Calculated properties

LDA run on BeCdSSe (Pmm2, #25) finished: ΔHf = -0.73 eV atom⁻¹
MACE-MPA-0 (machine-learned potential) run on Pd-Au-Cu compound Pd5AuCu2 (I4/mmm, #139) finished: average volume per atom = 15.0 A^3/atom